Within DFT (PBEsol), tetragonal TiSi4C5 (I-4, No. 82) is found to have an ε_s of 14.2.

monoclinic Sr2Ca2Mg2AsP3 (Cm, No. 8) was studied in DFT (PBEsol) (remark: doubtful), where its ε_s equals 17.0.

Within r²SCAN+D3(BJ), irarsite (IrAsS) (P2_13, No. 198) is found to have an ε_s of 16.7.

trigonal Be3CdZn2S6 (beryllium cadmium zinc sulfide) (P3m1, No. 156) was studied in DFT (PBEsol), where its ε_s equals 8.5.

Within DFT (PBEsol), hexagonal LaTlSSe (P-6m2, No. 187) (on the lattice of YTlSSe) is found to have an ε_s of 19.5.

Within DFT (PBEsol), hexagonal Ba3Sr3B2P2O6 (P-6m2, No. 187) is found to have an ε_s of 14.7.

Within r2SCAN meta-GGA, rhombohedral RbBiSTe (R3m, No. 160) is found to have an ε_s of 42.4.

Within DFT (PBEsol), tetragonal Ba2InO3F (P4/nmm, No. 129) (+2% biaxial strain in the (001) plane) is found to have an ε_s of 36.3.

Mg3Hf2TiIr3Ga3 (Imm2) (+1.2% biaxial strain in the (001) plane) was studied in r2SCAN meta-GGA, where its ε_s equals 34.5.

Within r2SCAN meta-GGA, orthorhombic Sr2GeO4 (Ama2, No. 40) (-2% biaxial strain in the (010) plane) is found to have an ε_s of 11.5.

Within DFT (PBEsol), beta-Ga2Se3 (Cc) (+1.6% biaxial strain in the (001) plane, other dimensions held) (remark: doubtful) is found to have an ε_s of 12.1.

Within DFT (PBEsol), Mg2SiO4 (Fd-3m) is found to have an ε_s of 8.0. As measured, Mg2SiO4 (forsterite, Pnma) has a static permittivity of 6.2 (298 K).

tetragonal Na2YGaS4 (sodium yttrium gallium sulfide) (I-4, No. 82) was studied in r²SCAN+D3(BJ) (remark: doubtful: it relaxed to a cell whose proportions differ from the given one's by over 8%), where its ε_s equals 8.2.

cubic BaSnF6 (barium tin fluoride) (Fm-3m, No. 225) (+1.6% biaxial strain in the (001) plane) was studied in r2SCAN meta-GGA, where its ε_s equals 4.7.

Within DFT (PBEsol), tetragonal Mg2AgInSe4 (magnesium silver indium selenide) (I-42m, No. 121) (-1.5% biaxial strain in the (100) plane) (remark: doubtful) is found to have an ε_s of 9.2.

tetragonal Cs2Rb2OIBr (I4mm, No. 107) was studied in r2SCAN meta-GGA, where its ε_s equals 7.4.

Within r²SCAN+D3(BJ)-ATM, BaTaBiO6 (P312) is found to have an ε_s of 15.0.

monoclinic GaAlS3 (gallium aluminum sulfide) (Cc, No. 9) (+1% uniaxial strain along [001]) was studied in r2SCAN meta-GGA, where its ε_s equals 8.5.

Within DFT (PBEsol), monoclinic LiCu3O2 (lithium copper oxide) (P2, No. 3) (remark: doubtful) is found to have an ε_s of 16.9.

Within DFT (PBEsol), CsYS2O8 (P-3m1) is found to have an ε_s of 7.1.

tetragonal Li6S2Se (I4/mmm, No. 139) (-1.5% biaxial strain in the (001) plane) was studied in r2SCAN meta-GGA, where its ε_s equals 7.1.

trigonal Li2TiF6 (lithium titanium fluoride) (P-31m, No. 162) (+3.38% shear strain between [0001] and [1-100]) was studied in DFT (PBEsol), where its ε_s equals 12.1.

Within r2SCAN meta-GGA, triclinic CaAuF5 (calcium gold fluoride) (P-1, No. 2) (+0.5% biaxial strain in the (001) plane) is found to have an ε_s of 5.9.

Within r2SCAN meta-GGA, InGaAl2O6 (R3m) is found to have an ε_s of 13.3.